First-principles data

PBEsol on HSE06 geometries gives vanadium (V, which isn't a vacancy) on Ga's site in beta-Ga2O3 in C2/m (charge +1, spin 1/2, on the Ga site with 6 O at a mean 2.00 Å, about Cs symmetry, nucleus: Ga with 6 O at 1.93 to 2.08 Å, 3.07 Å from the atom with the most spin, mean of 2 alike) a ⁶⁹Ga quadrupole coupling constant of 14.6 MHz and a Voronoi spin population of the atom of 0.010 electrons.

r2SCAN+rVV10 predicts that a single Re adatom on bare CoSi2(111), ending in a Si-Co-Si trilayer (no reaction with the surface) (remark: this method missed its lab check) has a −E_ads, relative to the free atom (positive for stable adsorption) of 7.48 eV.

PBEsol at r2SCAN's lattice predicts that a complex of a Ti-on-Hf substitution and a C-on-O substitution (Ti_{Hf}–C_{O}) in ZrHfO4 in Pc (polar o-phase, alternating Hf/Zr (001) layers, q = -2, 4-coordinate O site, defect point group C1) has a carbon–titanium bond distance in the defect center of 1.886 Å.

r2SCAN meta-GGA predicts that cubic OsSi in Pm-3m (remark: not checked against measurements) has a bulk ballistic conductance per unit area along [1-21] at room temperature of 0.463 ×10¹⁵ S/m².

HSE06 hybrid DFT gives a complex of a vacancy on the O sublattice and an Al-on-Ge substitution (V_{O}–Al_{Ge}) in alpha-quartz GeO2 (charge 0, spin 1/2, about C1 symmetry, nucleus: O with 2 Ge at 1.74 to 1.78 Å, 1.78 Å from the atom with the most spin) a ¹⁷O A-tensor eigenvalue of smallest magnitude of -6.07 MHz, an intermediate-magnitude principal value of the ¹⁷O hyperfine tensor of -6.98 MHz, a largest-magnitude principal value of the ¹⁷O hyperfine tensor of -72.8 MHz and a core contribution to the ¹⁷O Fermi contact term of 18.3 MHz.

HISS gives a dangling bond on an As atom back-bonded to two Ga atoms close to the As-terminated GaAs(001)/Al2O3 interface (0.7 Å into the GaAs from interface 1, the upper As-terminated (001) face of GaAs against Al2O3, total charge -1, reaction: As-H + H in a bond of the channel → bare As + H2) (remark: one path at one site in one model; the bonds that change differ from those named; the H2 is bound to the site; an end point may not be fully relaxed; the path dips below its end; not checked against measurements) an energy difference between final and initial states, E_f − Ei of 1.17 eV.

DFT (PBEsol) gives polar orthorhombic (Pca21) Hf0.5Zr0.5O2 with Ba on 3.12% of the cation sites and compensating vacancies on 1.56% of the O sites (clamped to the polar phase's (111) plane at +3% biaxial strain, in its own lowest orientation, one quasi-random Zr16Hf15BaO63 cell) (remark: not checked against measurements) an energy relative to the polar o-phase (Pca2_1) film of 0.0 meV per formula unit.

r2SCAN meta-GGA gives an Al atom (bonded to 4 O at 1.76 to 2.04 Å and 1 N at 1.85 Å; bonded to the added N; 2.6 Å into the amorphous Al2O3 from the electrode's outer plane) at N on O's site (1.0 Å outside the electrode's outer plane) in a stack of amorphous Al2O3 between Mo(110) electrodes with 6.2 more O per nm² (remark: one small model of the interface; the stack has a lower, rebuilt form; includes a wider rearrangement of the stack; atoms move off their sites) a q_Bader(Al) in the ground state of 2.58 e and an occupancy gain of the atom carrying the core hole (states within about ±1 eV of EF) of 0.03.

HSE06 on r2SCAN geometries predicts that an O atom (bonded to 3 In and 1 Ga at 1.87 to 2.26 Å) in amorphous InGaO_x (In/Ga = 2/1) (defect-free quenched configuration #6) (remark: such values missed their lab check; a learned potential made the glass) has a C_Q (e²qQ/h) of ¹⁷O of 1.77 MHz.

B2GP-PLYP-D3(BJ)//ωB97X-D3(BJ) predicts that gaseous Cu(acac)(NCMe) (name: (acetonitrile)(acetylacetonato)copper) (remark: not checked against measurements) has a VDE of the rearranged anion of 1.79 eV.

DD-r2SCAN predicts that an Os-on-Zn substitution (Os_{Zn}) in ZnO (total magnetic moment 1 μB for q = +3 and 0 μB for q = +2) has a mass-weighted displacement ΔQ between charge states +3 and +2 of 2.38 amu^½ Å and a largest single-atom relaxation between charge states +3 and +2 of 0.14 Å.

r2SCAN+rVV10 predicts that an uncharged 180° domain wall in a CuInP2S6-type monolayer of CuSbP2Se6 (started between two rows of mobile ions, two walls per 4 cells) (remark: not checked against measurements; the wall may be at a saddle, and functionals differ widely) has a domain wall formation energy (< 0 when stripe domains are lower in energy) of -1.43 meV/Å, a DW thickness via the steepest gradient between neighbouring rows of 6.0 Å and a maximum polar displacement between domain walls normalized to the single-domain value of 0.97.

DFT-LDA predicts that GdScO3 perovskite ((110)-oriented film under 0% biaxial strain, space group P-1, pseudocubic setting with a ≤ b) (remark: the same calculation in r2SCAN+rVV10 missed its lab check; r2SCAN+rVV10 missed a lab check of how strain shifts anatase's soft mode) has a soft-mode frequency ωs in the a direction of 130 cm^-1, a b-axis soft-mode frequency of 170 cm^-1, an ω_soft (E ∥ c) of 170 cm^-1, a proportion of the ionic dielectric response along a arising from the soft phonon of 0.60, a Δε_soft/ε_ion along b of 0.27 and a relative weight of the soft mode in the phonon part of the permittivity (E ∥ c) of 0.26.

transition-state theory on RPBE//r2SCAN+rVV10 predicts that the ligand transfer F* + SiCl3(CH3) → Cl* + SiFCl2(CH3), which hands Cl to a top Zr atom (originally bonded to 5 F and 3 O) on fluorinated (-111)-oriented slab of monoclinic ZrO2 with 18.0 × 10¹⁴ fluorine atoms per cm² (1.33 nm² slab cell) (remark: r2SCAN+rVV10 missed its lab check on barriers; a higher saddle may lie on the way; the starting site has a lower form; the surface is metastable, as it has a lower form) has a log10 of the rate per vacant site in s⁻¹ for barrier crossing from the gas phase, 1 Torr and 150 °C of -27.1, a log10 of the rate per vacant site in s⁻¹ for barrier crossing from the gas phase, 1 Torr and 250 °C of -21.8 and a log10 of the rate per vacant site in s⁻¹ for barrier crossing from the gas phase, 1 Torr and 350 °C of -18.3.

HSE06 on r2SCAN geometries gives an O atom (bonded to 3 Ga; 2.91 Å from the defect) at an O vacancy with one H 3.0 Å away (charge -1; as H on metal; the missing O was bonded to 2 Ga and 2 Zn; the metals nearest to the vacant site are Ga at 1.1 Å, Ga at 1.7 Å, Zn at 2.5 Å, Ga at 3.2 Å and Zn at 3.4 Å) in amorphous GaZnO_x (Ga/Zn = 2/1) (remark: such values missed their lab check; a learned potential made the glass; metals trap two of the electrons; includes a lasting rearrangement of the glass) a C_Q (e²qQ/h) of ¹⁷O of 4.93 MHz.

HSE06 hybrid DFT predicts that C on B's site next to a vacancy of B in BN in F-43m (charge 0, spin 1, about Cs symmetry, nucleus: B with 4 N at 1.52 to 1.59 Å, 3.05 Å from the atom with the most spin, mean of 2 alike) has an e²qQ/h for ¹¹B of -0.41 MHz, an asymmetry parameter of the electric-field-gradient (EFG) tensor of 0.81, a Voronoi spin population of the atom of -0.003 electrons, a spin-up minus spin-down s occupation in the atom's PAW sphere of -0.003 electrons and a p-projected spin magnetization within the atom's PAW sphere of -0.008 electrons.